DFT results

With GGA-PBEsol, we obtain for Ir₅In [#189] a lowest optical phonon at the zone centre (negative if imaginary) of 102.2 cm⁻¹, a resistivity from phonons at 300 K (in the basal plane) of 35.74 μΩ cm, a resistivity from phonons at 300 K (along c) of 26.47 μΩ cm, an electron-phonon coupling constant λ of 0.383 and an electrons' mean free path at 300 K of 3.995 nm. With HSE, we obtain for K₂CdZrO₄ [#82] a computed band gap of 4.17 eV. With r²SCAN+SOC, we obtain for SrMg₆Y [#123] (keeping the CaMg₆Y lattice) a density of states within about 0.2 eV of the Fermi level of 0.728 states/eV per atom. With GGA-PBEsol, we obtain for GaAl₂Sb₃ [#20] a computed band gap of 0.89 eV. Calculations on W4AlGe [I422] with PET-OMAD-S (machine-learned potential) yield a bulk modulus of 250 GPa. Calculations on ScAl₄As₅ [#82] with B1WC yield a computed band gap of 2.45 eV. Calculations on Ga₄Se₃S₅ [#1] with MS0 (remark: doubtful: it includes the strain energy of another functional's geometry) yield an energy of mixing from GaSe2 and GaS2 in the P1 structure of 3.667 meV/atom. Calculations on N3Cl [Cmc21] (at 8 GPa) with GW (G0W0 from PBE) yield a computed band gap of 4.44 eV. Calculations on CaYIr4 [F-43m] (+3% biaxial strain in the (001) plane) with HISS yield a density of states within about 0.2 eV of the Fermi level of 0.647 states/eV per atom, an energy relative to the unstrained cell of 25.73 meV/atom and a mean in-plane stress, positive in tension of 7.621 GPa. With PET-OMAD-S (machine-learned potential), we obtain for Ga4SnSb2Te [I-42m] a shear modulus (Hill average) of 24.11 GPa, a Young's modulus (Hill average) of 61.50 GPa, an elastic constant C11 of 67.31 GPa, an elastic constant C12 of 35.66 GPa, an elastic constant C13 of 34.53 GPa and an elastic constant C33 of 66.48 GPa. With r²SCAN+SOC, we obtain for Cu₂Co₂PtNi [#123] a density of states within about 0.2 eV of the Fermi level of 0.711 states/eV per atom, a largest spin moment on one atom of 2.010 μB and a largest orbital moment on one atom, in size of 0.082 μB. With r²SCAN, we obtain for MgMnC₂O₆ [#148] a largest spin moment on one atom of 4.456 μB.